Task: estimate the r2SCAN+rVV10 result for a top Hf atom (originally bonded to 6 F; already out on the surface, 6.3 Å from its lattice site) carrying 4 H (the surface has 4 F fewer) on fluorinated monoclinic HfO2(-111) surface at a F coverage of 18.3 nm⁻² (1.31 nm² cell of a rebuilt version of the surface) (remark: the surface has many rebuilt forms, and lower ones may exist; the surface is metastable, as it has a lower form).
Answer: Bader charge of the Hf atom 2.42 e, overall QTAIM (Bader) charge of the ligands -2.07 e, outward displacement Δz of the hafnium atom -1.26 Å, shortest Hf–surface bond length 2.11 Å and no. of Hf-surface bonds left 2